DFT results

Crystal	Symmetry	System	Theory	Result	experiment
trigonal In$_2$AlSb$_3$	P3m1	-	DFT-PBEsol	mean atomic volume 32.7 Å³ per atom	-
tetragonal Ga$_2$N	I4$_1$/amd	-	DFT-r2SCAN	softest optical mode frequency at q = 0 (negative if unstable) -249.3 cm-1	-
Pd2InHf	P4/mmm	on the lattice of Pd2InAl	WC+SOC	calculated band gap E$_g$ 0.00 eV	unstrained Pd2InHf (Heusler, Fm-3m): band gap = 0 eV (a metal, no gap)
YNi2Al	P63/mmc	-	DFT-PBEsol	mean atomic volume 16.1 Å³ per atom	-
rhombohedral ordered Sn$_{0.25}$Si$_{0.75}$	R-3m	-	DFT-r2SCAN	a-axis length 4.046 angstrom; unit cell dimension c 39.84 angstrom; density 3.580 g cm⁻³; average nearest-neighbor distance 2.416 angstrom; shortest Si nearest-neighbour distance 2.346 angstrom; largest Si–ligand distance in the first coordination shell 2.605 angstrom	-
orthorhombic NbPd$_2$	Immm	-	DFT-PBEsol	mean atomic volume 15.3 Å³ per atom	-
In3AlAs4	R3m	+2.4% uniaxial strain along [11-20]	SOGGA	softest optical mode frequency at q = 0 (negative if unstable) 34.46 cm-1	-
orthorhombic yttrium indium oxide	-	-	DD-r2SCANH	calculated lowest direct band-gap energy E$_{dir}$ 5.349 eV	-